Simulation summary

- Li2B [Cmcm]: r2SCAN formation enthalpy -0.1 eV/atom